DFT results

Calculations on a neutral Si vacancy (site 5 of 5) in GeSi3 [P-4m2] (48-atom cell) with r2SCAN yield a calculated energy separation between the highest filled and lowest empty states of 0.000 eV.
Calculations on a Zn-on-Ga substitution (Zn_Ga) in orthorhombic Al1 As6 Ga2 In3 [Pmm2, No. 25] (on 1 of 4 sublattice sites) with LDA yield a calculated energy separation between the highest filled and lowest empty states of 0.000 eV.
With HSE06, we obtain for Ta substituting for Zr in Zr2SnSiTe2 [P-4m2] (1 in 8) a calculated energy separation between the highest filled and lowest empty states of 0.000 eV.
Calculations on a Ge-on-Sb substitution (Ge_Sb) in hexagonal Ag1 La1 Sb1 [P6_3/mmc, No. 194] (on 1 of 12 sublattice sites) with PBEsol yield a calculated energy separation between the highest filled and lowest empty states of 0.000 eV.